Formula  Symmetry  System  Theory  Result
monoclinic BaSrCdTeO6  Cm  -  BLYP  mean electron mass 0.38 m_e
VRh  P2/m  -  r2SCAN+SOC  density of states within about 0.2 eV of the Fermi level 0.697 states/eV per atom
orthorhombic K2CuAuO4  Amm2  -  HSE06  lowest optical phonon at the zone centre (negative if imaginary) 82.49 cm⁻¹
monoclinic RbSnH2  C2  -  N12-SX  mean electron mass 0.43 m_e
BaCa8P6  R-3  -  r²SCAN  elastic constant C33 47.38 GPa; elastic constant C44 33.98 GPa; highest zone-centre vibration of the computed cell 286.9 cm⁻¹; Poisson's ratio (Hill average) 0.276; longitudinal speed of sound in a polycrystal 5.380 km/s; transverse speed of sound in a polycrystal 2.995 km/s
orthorhombic ScAgGaSn  Pmmm  -  LAK  energy of formation -0.26 eV/atom
monoclinic vanadium diphosphide  C2/m  [001] axis strained uniaxially by +1.6%  PET-MAD-S 1.6 (machine-learned potential)  energy relative to the unstrained cell 3.222 meV/atom; uniaxial stress, positive in tension 4.761 GPa
Ti4WPd3  P4/mmm  -  r2SCAN+SOC  volume 15.7 Å³/atom